TiTaC$_2$ (titanium tantalum carbide) (P6$_3$/mmc, No. 194) / r2SCAN / ΔE$_f$: -0.87 eV atom⁻¹
Ba$_5$Nb$_2$O$_{11}$ (C2, No. 5) / r2SCAN / modulus of rigidity (G): 48 GPa / elastic modulus (E): 119 GPa
Sn$_2$SbSe$_2$I$_3$ (Cmc2$_1$, No. 36) / r²SCAN+rVV10 / calculated electronic band gap: 1.06 eV; vs observed: Sn2SbSe2I3 (phase not stated): band gap 1.22 eV
FeTaO$_4$ (iron orthotantalate) (P2/c, No. 13) / r2SCAN / B$_0$: 208 GPa
CaLa2VO6 (P21/c) / r²SCAN+U / site magnetic moment (max.): 0.79 μ_B / magnetic polarization J: 0.09 T / energy advantage of parallel spin alignment over the best alternative arrangement: 1 meV per magnetic atom
Si$_{16}$Sb$_8$As$_{30}$Te$_9$ (P$\bar{3}$, No. 147), NM calculation / r²SCAN+rVV10 / calculated minimum direct band gap: 0.35 eV
LiCuS (lithium copper sulfide) (P4/nmm, No. 129) / r²SCAN+rVV10 / ΔE$_f$: -0.81 eV atom⁻¹
W5Si3 (I4/mcm) / r2SCAN / ΔE$_f$: -0.16 eV atom⁻¹; vs observed: formation enthalpy -170 kJ/mol, or -0.22 eV/atom
Ba2LaInSe5 (Cmc21) / HSE06 / calculated electronic band gap: 1.96 eV
La4Mn2P2O5 (R-3m) / PBE / site magnetic moment (max.): 3.11 μ_B / magnetic polarization J: 0.00 T / energy advantage of parallel spin alignment over the best alternative arrangement: -182 meV per magnetic atom
Na$_2$HgSe$_2$ (sodium mercury selenide) (P3m1, No. 156) / r²SCAN+rVV10 / modulus of rigidity (G): 15 GPa / elastic modulus (E): 39 GPa
BaS·2H$_2$O (P4mm, No. 99) / r²SCAN+rVV10 / magnetic moment: 0.00 μB per atom
ZnBe2N2 (P-4m2) / r²SCANh / ΔE$_f$: -0.81 eV atom⁻¹
HfPt3 (P63/mmc) / PBE / ΔE$_f$: -1.04 eV atom⁻¹
Cs$_2$HBr (R$\bar{3}$m, No. 166) / G0W0 with the Bethe-Salpeter equation (from r²SCAN) / lowest direct exciton energy (G0W0+BSE): 4.69 eV / calculated E$_b$ of the optical-gap exciton: 0.98 eV
Bi$_2$Pb$_2$O$_4$S (P2/m, No. 10) / rev-vdW-DF2 / ρ: 7.81 g/cm^3